Simulation summary

monoclinic HfO2, (Sr_Hf + F_i) complex | hybrid DFT (HSE06) (remark: Sr_Hf–F_i(0) can rearrange into a lower defect; the host may rearrange around Sr_Hf–F_i(0); Sr_Hf–F_i can rearrange into a lower defect; the host may rearrange around Sr_Hf(+2); F_i(+1) can rearrange into a lower defect; F_i can rearrange into a lower defect) | pair binding energy for Fermi level at the host's own trapped hole's level (energy cost of separating the pair) 0.62 eV